{"compound": "Rh", "method": "PBE+SOC", "density of states within about 0.2 eV of the Fermi level [states/eV per atom]": 1.404, "mean Fermi velocity [10⁵ m/s]": 5.614}
{"compound": "tetragonal BeAu2", "space_group": "I4/mmm", "method": "DFT-PBEsol", "density of states within about 0.2 eV of the Fermi level [states/eV per atom]": 0.247, "mean Fermi velocity [10⁵ m/s]": 11.06, "Drude plasma energy (mean over directions) [eV]": 8.440, "Drude plasma energy (in the basal plane) [eV]": 8.551, "Drude plasma energy (along c) [eV]": 8.212, "resistivity times mean free path, ρλ (mean over directions) [10⁻¹⁶ Ω m²]": 8.801}
{"compound": "trigonal Co2PdSi6", "space_group": "P-3m1", "method": "DFT (r2SCAN)", "density of states within about 0.2 eV of the Fermi level [states/eV per atom]": 0.233}
{"compound": "hexagonal NbCrAlC", "space_group": "P-6m2", "system": "+2.4% biaxial strain in the (11-20) plane, other dimensions held", "method": "DFT-PBEsol", "density of states within about 0.2 eV of the Fermi level [states/eV per atom]": 0.710, "energy relative to the unstrained cell [meV/atom]": 18.97, "mean in-plane stress, positive in tension [GPa]": 9.683}